Simulation summary

Task: estimate the r²SCAN result for MoCs<sub>2</sub>F<sub>5</sub> (No. 123) ((001)-plane biaxial strain: -0.75%) (remark: not the ground state).
Answer: frequency of the lowest Γ-point optical mode (negative values denote imaginary frequencies) 48.65 cm-1

Q: What does r²SCAN+D3(BJ)-ATM give for RbCsGeBr<sub>4</sub> (No. 107) ((110)-plane biaxial strain: +1%)?
A: The frequency of the lowest Γ-point optical mode (negative values denote imaginary frequencies) is -52.98 cm-1, the orientationally averaged electronic relative permittivity ε<sub>r</sub>,∞ is 4.661 and the mean long-wavelength refractive index is 2.159.

Task: estimate the HSE result for AlGa<sub>5</sub>P<sub>4</sub>Sb<sub>2</sub> (No. 25) ((001)-plane biaxial strain: +0.75%).
Answer: frequency of the lowest Γ-point optical mode (negative values denote imaginary frequencies) 55.52 cm-1

Q: What does GGA-PBEsol give for Ru<sub>3</sub>Mo<sub>2</sub>Ti (No. 123)?
A: The frequency of the lowest Γ-point optical mode (negative values denote imaginary frequencies) is 87.09 cm-1.

Task: estimate the r²SCAN result for InHgMoF<sub>6</sub> (No. 149) (in the MoZnInF<sub>6</sub> lattice).
Answer: frequency of the lowest Γ-point optical mode (negative values denote imaginary frequencies) -51.16 cm-1

Q: What does r²SCAN give for TiSiC<sub>2</sub> (No. 115) (+2% strain along the [001] axis, no transverse cell relaxation)?
A: The frequency of the lowest Γ-point optical mode (negative values denote imaginary frequencies) is 147.0 cm-1.

Q: What does GGA-PBEsol give for GaV (No. 63)?
A: The frequency of the lowest Γ-point optical mode (negative values denote imaginary frequencies) is 36.87 cm-1.

Task: estimate the GGA-PBEsol result for Ni<sub>2</sub>Ge (No. 194) ((11-20)-plane biaxial strain: +1%).
Answer: frequency of the lowest Γ-point optical mode (negative values denote imaginary frequencies) 93.98 cm-1

Q: What does PET-OMat-S (machine-learned potential) give for PbSn<sub>3</sub>Mo<sub>2</sub> (No. 42)?
A: The frequency of the lowest Γ-point optical mode (negative values denote imaginary frequencies) is 91.69 cm-1.

Task: estimate the r²SCAN result for ZnPdPtZr (No. 44) (in the ZrPtNiZn lattice).
Answer: frequency of the lowest Γ-point optical mode (negative values denote imaginary frequencies) 108.8 cm-1

Q: What does HSE03 give for PtGe<sub>2</sub> (No. 225) (in the PtSn<sub>2</sub> lattice)?
A: The frequency of the lowest Γ-point optical mode (negative values denote imaginary frequencies) is 77.25 cm-1.

Q: What does GGA-PBEsol give for LaScTa2O8 (C2) (on the lattice of LaLuTa2O8)?
A: The frequency of the lowest Γ-point optical mode (negative values denote imaginary frequencies) is 64.50 cm-1.

Task: estimate the r²SCAN result for GaCoS (No. 31).
Answer: frequency of the lowest Γ-point optical mode (negative values denote imaginary frequencies) 80.18 cm-1

Task: estimate the PET-OMAD-S (machine-learned potential) result for Sc<sub>2</sub>PBi (No. 194) ((11-20)-plane biaxial strain: +0.5%).
Answer: frequency of the lowest Γ-point optical mode (negative values denote imaginary frequencies) 51.89 cm-1

Task: estimate the SevenNet-0 (machine-learned potential) result for Cu<sub>2</sub>Nb (No. 139).
Answer: frequency of the lowest Γ-point optical mode (negative values denote imaginary frequencies) 120.6 cm-1

Q: What does GGA-PBEsol give for gamma-Ge<sub>3</sub>N<sub>4</sub> (No. 227) (uniaxial strain ∥ [001]: -1%)?
A: The frequency of the lowest Γ-point optical mode (negative values denote imaginary frequencies) is 145.0 cm-1.

Task: estimate the HSE result for CaScAs (P4/nmm).
Answer: frequency of the lowest Γ-point optical mode (negative values denote imaginary frequencies) 108.2 cm-1

Task: estimate the rVV10 result for AgC<sub>2</sub>N<sub>3</sub> (No. 63) (remark: doubtful: it relaxed to a cell whose proportions differ from the given one's by over 8%).
Answer: frequency of the lowest Γ-point optical mode (negative values denote imaginary frequencies) 11.57 cm-1

Task: estimate the MACE-MPA-0 (machine-learned potential) result for SnSi<sub>4</sub>O<sub>9</sub> (No. 5).
Answer: frequency of the lowest Γ-point optical mode (negative values denote imaginary frequencies) 42.60 cm-1

Q: What does GGA-PBEsol give for ScYSe<sub>2</sub> (No. 160)?
A: The frequency of the lowest Γ-point optical mode (negative values denote imaginary frequencies) is 146.6 cm-1.

Task: estimate the SevenNet-l3i5+D3(BJ) (machine-learned potential) result for Mg2Hg2Se3Te (P3m1) (+2% biaxial strain in the (0001) plane).
Answer: frequency of the lowest Γ-point optical mode (negative values denote imaginary frequencies) 18.78 cm-1

Q: What does HSE give for Ru<sub>4</sub>Mo<sub>3</sub>Ti (No. 187)?
A: The frequency of the lowest Γ-point optical mode (negative values denote imaginary frequencies) is -76.76 cm-1.

Q: What does GGA-PBEsol give for TiBaP<sub>2</sub> (No. 166) (in the BaZrP<sub>2</sub> lattice)?
A: The frequency of the lowest Γ-point optical mode (negative values denote imaginary frequencies) is 91.26 cm-1.

Task: estimate the r²SCAN result for CdZn4Se5 (R3m).
Answer: frequency of the lowest Γ-point optical mode (negative values denote imaginary frequencies) 30.69 cm-1

Q: What does r²SCAN give for Zn<sub>2</sub>CuHf<sub>3</sub> (No. 123)?
A: The frequency of the lowest Γ-point optical mode (negative values denote imaginary frequencies) is 75.94 cm-1.

Task: estimate the GGA-PBEsol result for ZrNbAlC (P-3m1).
Answer: frequency of the lowest Γ-point optical mode (negative values denote imaginary frequencies) 75.69 cm-1, phonon-limited in-plane resistivity ρ<sub>ab</sub> at 300 K 29.48 μΩ-cm, phonon-limited electrical resistivity ρ<sub>c</sub> at 300 K 51.79 μΩ-cm and conduction-electron mean free path at 300 K 8.661 nm

Task: estimate the GGA-PBEsol result for Lu<sub>3</sub>LaO<sub>4</sub>F<sub>4</sub> (No. 44).
Answer: frequency of the lowest Γ-point optical mode (negative values denote imaginary frequencies) 35.71 cm-1, orientationally averaged electronic relative permittivity ε<sub>r</sub>,∞ 3.799 and mean long-wavelength refractive index 1.949

Task: estimate the r²SCAN result for Sr<sub>2</sub>OI<sub>2</sub> (No. 72) ((100)-plane biaxial strain: -1%).
Answer: frequency of the lowest Γ-point optical mode (negative values denote imaginary frequencies) 41.23 cm-1, orientationally averaged electronic relative permittivity ε<sub>r</sub>,∞ 3.649 and mean long-wavelength refractive index 1.910

Q: What does GFN1-xTB (tight binding) give for Zr4SSe7 (P3m1) (remark: doubtful: it relaxed to a cell whose proportions differ from the given one's by over 8%)?
A: The frequency of the lowest Γ-point optical mode (negative values denote imaginary frequencies) is 14.18 cm-1.

Q: What does GGA-PBEsol give for AlZnTa (No. 129)?
A: The frequency of the lowest Γ-point optical mode (negative values denote imaginary frequencies) is 97.21 cm-1, the phonon-limited in-plane resistivity ρ<sub>ab</sub> at 300 K is 18.07 μΩ-cm, the phonon-limited electrical resistivity ρ<sub>c</sub> at 300 K is 39.24 μΩ-cm, the electron-phonon coupling parameter is 0.474 and the conduction-electron mean free path at 300 K is 5.997 nm.

Q: What does PET-OMat-S (machine-learned potential) give for PtRhRuMo (No. 47)?
A: The frequency of the lowest Γ-point optical mode (negative values denote imaginary frequencies) is 64.76 cm-1.

Q: What does GGA-PBEsol give for NaF<sub>3</sub> (No. 166) (remark: doubtful: two programs disagree under PBEsol)?
A: The frequency of the lowest Γ-point optical mode (negative values denote imaginary frequencies) is 56.62 cm-1.